Calculated properties

1. amorphous InGaZnO4 of low density (5.24 g/cm³), O atom (bonded to 2 Ga and 1 Zn; 2.50 Å from the defect) at interstitial H (charge +1; as a hydroxyl; nearest metals In at 2.6 Å, Zn at 2.7 Å, Zn at 2.7 Å, Zn at 2.7 Å and Ga at 3.3 Å): LAK on r2SCAN geometries (remark: such values missed their lab check; a learned potential made the glass) ¹⁷O C_Q 4.32 MHz
2. Rh (Fm-3m), free-standing 0.76 nm thick (100) film, 4 atomic layers, with 6.9 F atoms/nm² adsorbed in an ordered layer on the top face: DFT (r2SCAN) (remark: magnetic here, unlike the bulk, perhaps spuriously) optimized spacing between layers 1 and 2, counted from the top surface 1.874 Å, optimized spacing between layers 2 and 3, counted from the top surface 1.904 Å, optimized spacing between layers 3 and 4, counted from the top surface 1.832 Å
3. amorphous InGaZnO_x (In/Ga/Zn molar ratio 4/1/1), O atom (bonded to 2 In and 2 Zn; 3.32 Å from the defect) at an O vacancy (charge +2; the missing O was bonded to 3 In and 1 Ga; nearest metals In at 2.2 Å, In at 2.4 Å, Ga at 2.6 Å, In at 2.8 Å and In at 3.8 Å): HSE06 on r2SCAN geometries (remark: such values missed their lab check; a learned potential made the glass) ¹⁷O C_Q 1.72 MHz
4. the second intermediate in the aqueous cleavage of the Si-N bond of Si(NH2)2F-NHSiH3 (a cluster model of silicon nitride) by HF, 4 further explicit waters, etchant at 1 mol/L, associative path; at this point: adduct: B3LYP-D4/C-PCM length of the Si–N bond to the leaving group 1.779 Å, silicon–oxygen distance in the new bond 2.006 Å, new bond–leaving group bond angle 171 degrees
5. Ta at the Σ13 symmetric tilt grain boundary of bcc Mo with boundary plane (431) and tilt axis [$\bar{1}$11], one solute atom per 1.01 nm²: DFT (PBEsol) (remark: only its sign in r2SCAN was checked against measurements) ΔW$_{sep}$ per solute atom (Rice-Wang), solute at the most stable site of either fracture surface, negative for embrittlement 0.23 eV
6. HfO$_{2}$ in the amorphous state, reaction Hf-O + HCl → Hf-Cl + H-O of one molecule with one Hf-O bond, at one 2.1 Å bond picked as typical, with the attacked Hf bonded to 7 O, and the leaving O to 3 Hf at angles of 110° and 118° to the bond: r2SCAN+rVV10 (remark: a learned potential made the glass; other bonds change too; the molecule falls apart with no barrier; the attacked bond doesn't fully break) zero-point contribution to the energy of reaction (referenced to the isolated molecule and pristine glass) 0.17 eV
7. gallium(III) nitride, Ta$_\text{Ga}$, net spin 0 μB at charge +2 and 1 μB at charge +1: hybrid DFT (HSE06) (remark: from an extrapolated curve; such values missed their lab check) lattice relaxation energy in charge state +1, starting from the relaxed structure of charge state +2 0.61 eV, S (q = +1, from the q = +2 geometry) 15
8. copper (Fm$\bar{3}$m, No. 225), (111) intrinsic stacking fault: LDA on r2SCAN geometries fault energy per unit area 50.2 mJ/m²
9. gas-phase silylation Mo(CH2CHCH2)Cp(CO)2 + Si2H6 → Mo(SiH3)Cp(CO)2 + SiH3CH2CHCH2: PW6B95-D3(BJ)//ωB97X-D3(BJ) (remark: not checked against measurements) 298 K activation enthalpy for the singlet channel measured from the separated-reactant asymptote 174.6 kJ/mol
10. gas-phase reaction Y(nPr)3 → YH(nPr)2 + propene: ωB97M-V//PBE0-D3(BJ) (remark: not checked against measurements) reaction enthalpy at 298 K 101.7 kJ/mol, reaction free energy at 298 K and 1 bar 49 kJ/mol, reaction free energy at 500 K and 1 bar 11 kJ/mol, reaction free energy at 700 K and 1 bar -27 kJ/mol
11. wurtzite GaN with Mg on 12.5% of the cation sites and Mo on 4.17% of the cation sites, stress-free, one quasi-random Ga40Mg6Mo2N48 cell, single domain: DFT (PBEsol) (remark: not checked against measurements) stiffness coefficient C11 301 GPa, stiffness coefficient C12 121 GPa, stiffness coefficient C13 93 GPa, stiffness coefficient C33 306 GPa, stiffness coefficient C44 79 GPa
12. aqueous-phase hydrolysis of the Ge-S linkage by H$_{3}$O⁺ in the GeH$_{2}$(OH)-SGeH$_{3}$ cluster representing GeS$_{2}$, 3 further explicit waters, etchant at 1 mol/L, direct path with no adduct: r2SCAN-D4/SMD//B3LYP-D4 (remark: this method missed its lab check; probably too high, as the hydronium must stay beside the bond) Gibbs free energy of association of the separated reactants into the reactant complex at 25 °C 22.9 kJ/mol, G(TS) − G(separated reactants) for Ge–O bond making, Ge–S bond breaking and 2 H transfers at 25 °C 90.2 kJ/mol, ΔG(separated reactants → product complex) at 25 °C 50.0 kJ/mol
13. wurtzite AlN doped with 25% Gd on the cation sites, stress-free, one quasi-random Al36Gd12N48 cell, lowest unconstrained path found for polarization reversal in 48 formula units: DFT (LDA) (remark: not checked against measurements) barrier height for polarization switching 62.6 meV per formula unit
14. single Zr atom on freestanding pristine monolayer 1T-ZrS$_{2}$: r2SCAN+rVV10 (remark: this method missed its lab check; may not be converged) binding energy at the global-minimum site with respect to the free atom, positive if bound 5.39 eV, saddle-point energy for permeation relative to the free atom -2.81 eV, adsorption energy at the most stable site relative to bulk Zr, negative if more stable than the bulk 0.56 eV, energy relative to bulk Zr at the transition state for passing through 3.14 eV
15. dried amorphous SiO$_{2}$ surface with strained, exposed Si and a free OH density of 1.4 nm⁻², C atom (bonded to 2 H, O and C) of intact adsorbed SiMe3(OEt), coverage 0.69 per nm²: r2SCAN ΔSCF on r2SCAN+rVV10 geometries (remark: not checked against measurements; one small patch, and a learned potential made the glass; the surface is metastable, as it has a lower form) core-level C 1s binding-energy shift (relative to C bonded to 2 H, O and C in gaseous SiMe3(OEt)) 0.93 eV, initial-state part of the C 1s shift (relative to C bonded to 2 H, O and C in gaseous SiMe3(OEt)) 1.71 eV, final-state (screening) part of the C 1s shift (relative to C bonded to 2 H, O and C in gaseous SiMe3(OEt)) -0.78 eV
16. amorphous InGaO_x (In/Ga = 1/1), O atom (bonded to 3 In and 1 Ga; 3.01 Å from the defect) at an O vacancy (charge 0; the missing O was bonded to 1 In and 3 Ga; nearest metals In at 1.5 Å, Ga at 1.6 Å, Ga at 2.7 Å, Ga at 2.7 Å and Ga at 3.1 Å): DFT (r2SCAN) (remark: not checked against measurements; a learned potential made the glass; includes a lasting rearrangement of the glass; with the core hole its sign may differ) O 1s binding energy shift without final-state effects, relative to the O average in the defect-free film 0.59 eV, defect-induced initial-state shift in the O 1s binding energy of the same atom -0.16 eV
17. amorphous In-Ga-Zn oxide (In:Ga:Zn = 1:1:2), O atom (neighbours Ga at 1.91 Å (which has 4 O), Zn at 2.01 Å (4 O), Zn at 2.06 Å (3 O), In at 2.19 Å (4 O); 2.62 Å from the defect) at an O vacancy holding one H (charge +1; as H on metal; the missing O was bonded to 2 In and 2 Zn; nearest metals Zn at 1.8 Å, In at 2.1 Å, In at 2.3 Å, Zn at 2.5 Å and In at 3.1 Å): HSE06 on r2SCAN geometries (remark: such values missed their lab check; a learned potential made the glass) ¹⁷O C_Q -3.54 MHz, EFG asymmetry parameter η 0.09
18. gas-phase reaction BCl3 → BCl2 + Cl: CCSD(T)//PBE0-D3(BJ) (remark: not checked against measurements) reaction enthalpy at 298 K 488.1 kJ/mol
19. single F-for-Si substitution 0.6 Å beneath the terminating Ni layer of δ-Ni$_{2}$Si(100), axes b < a < c, F relaxes off the site: r2SCAN+rVV10 on rescaled rev-vdW-DF2 geometries (remark: the same calculation in rev-vdW-DF2 missed its lab check on pure metals) segregation energy relative to the equivalent site 3.5 Å below the surface (negative if this site is favored) -2.23 eV
20. isolated neutral Cr–Nb atom pair, lowest electronic state found, the interaction energy over the bare nuclei's repulsion: scalar-relativistic r2SCAN (remark: not checked against measurements) φ(r = 0.25 Å) 0.178, φ(r = 0.3 Å) 0.142, φ(r = 0.35 Å) 0.110, φ(r = 0.4 Å) 0.0875, φ(r = 0.45 Å) 0.0707, φ(r = 0.5 Å) 0.0576
21. gas-phase reaction NH3 + cyclo[CH2SiH2CH2SiH2] → CH3SiH2CH2SiH2NH2, second reactant: a molecular model of a carbosilane ring of two Si; surface modeled: a low-k organosilicate: r2SCAN-D4//ωB97X-D3(BJ) (remark: not checked against measurements) enthalpy of reaction at 298 K -130.2 kJ/mol
22. β-silicon nitride, B$_\text{i}$: r2SCAN with HSE06 band edges (remark: a lower state may be missing; the guest may have taken a host atom's site; an unsure finite-size correction; the host's gap may be too narrow) (0/-3) defect level above the top of the valence band 4.21 eV, (0/-3) defect level below the bottom of the conduction band 1.55 eV
23. elementary step CH$_{2}$N* + * → CH$_{2}$* + N* on Al$_{3}$Ta(110) with Al termination: harmonic transition-state theory on rev-vdW-DF2 (remark: this method missed its lab check on barriers) log10(k$_{f}$/s⁻¹) at 200 °C 1.0, log10(k$_{f}$/s⁻¹) at 300 °C 3.2, log10(k$_{f}$/s⁻¹) at 400 °C 4.7, base-10 logarithm of the per-site reverse rate constant in s⁻¹ at 300 °C and unit coverages 1.5
24. clean Si(100)-p(2×2) surface with asymmetric dimers, S atom (in OS; bonded to O, and to Si of the surface) of reacted SOCl2 (split into OS (on Si) and 2 × Cl (on Si)), coverage 0.85 per nm²: HSE06 ΔSCF on r2SCAN+rVV10 geometries (remark: its lab check passed, but had no case like this; other products may be lower; less sure, as electrons probably drifted into a level that the hole pulls down) S 2p3/2 XPS binding energy referred to the vacuum level of the surface before adsorption and calibrated to a single measured peak 167.83 eV
25. the reaction CH3C(CH2)CH2* → tmm* + H* on N-terminated ε-TaN(10-11), tmm: trimethylenemethane: harmonic transition-state theory on optB88-vdW//rev-vdW-DF2 (remark: the same calculation in rev-vdW-DF2 missed its lab check on barriers) log10(k$_{f}$/s⁻¹) at 200 °C 7.1, log10(k$_{f}$/s⁻¹) at 300 °C 8.2, log10(k$_{f}$/s⁻¹) at 400 °C 8.9, base-10 logarithm of the per-site reverse rate constant in s⁻¹ at 300 °C and unit coverages 0.1
26. clean RuAl(110), N atom (bonded to 2 C and Ta; one of 3 alike) of intact adsorbed Ta(NMe2)5, coverage 1.00 per nm²: PBEsol ΔSCF on r2SCAN+rVV10 geometries (remark: its lab check passed, but had no case like this; at best metastable, as a reacted form is lower) N 1s binding energy (referenced to the Fermi level, calibrated to one measured line) 398.07 eV
27. tetragonal P42/nmc ZrO$_{2}$ with Ba substituting 9.38% of the cation sites and charge-compensating vacancies on 4.69% of the O sites, stress-free, one quasi-random Zr29Ba3O61 cell: r2SCAN+rVV10 (remark: the tetragonal cell is distorted, and is tetragonal only on average) mean Born dynamical charge of Ba 2.86 e, mean Born dynamical charge of Zr 5.36 e, mean Born dynamical charge of O -2.69 e
28. Al(111) at a terrace loading of 0.9 I/nm², etch step *AlI + *I → AlI2(g) (the Al is an adatom, and takes I from the terrace), 1.10 nm² cell: r2SCAN+rVV10 (remark: the open-shell product is less sure) zero-point contribution to ΔE$_{rxn}$ to the separated products -0.01 eV
29. Hf6PtAl2 (P-62m), r2SCAN structure: PBEsol + Boltzmann transport with a constant mean free path (remark: the same calculation in r2SCAN missed its lab check; so anisotropic that a polycrystal's value can lie far from the mean) ordinary Hall effect (OHE) coefficient in a weak a-axis magnetic field at 295 K (negative for electrons) -2.17 ×10⁻¹⁰ m³/C, 295 K low-field ordinary Hall coefficient (B along c, electrons negative, holes positive) 14.5 ×10⁻¹⁰ m³/C, ordinary Hall coefficient R$_{0}$ in the weak-field limit at 295 K, averaged over directions (negative for electron-like carriers) 3.40 ×10⁻¹⁰ m³/C
30. Sb substituting for Si at the (101) twin boundary in C54 TiSi2, substituting for Si 2.1 Å from the boundary plane, one solute atom per 0.80 nm², with a the shortest axis and c the longest: DFT (r2SCAN) (remark: not checked against measurements) solute segregation energy, referenced to a substitutional site in bulk TiSi$_{2}$ (negative values favour segregation) 0.31 eV
31. a Si dangling bond (backed by three O) near the interface of SiO2 on Si(001), 3.1 Å into the amorphous SiO2 from interface 1, total charge 0, reaction: Si• + H2 → Si-H + H: r2SCAN+rVV10 (remark: one path at one site in one model; an end point may not be fully relaxed; the products have a lower arrangement; the same calculation in HSE06 missed its lab check) relative energy of the final state (zero: separated neutral dangling bond and H$_{2}$ gas molecule) 0.22 eV
32. MgIn (P4/mmm, No. 123): RPBE (remark: not checked against measurements) λ 0.540, transport electron-phonon coupling constant λ$_{tr}$ along a 0.451, transport electron-phonon coupling constant λ$_{tr}$ along c 0.475, Allen-Dynes logarithmic average phonon frequency 9.48 meV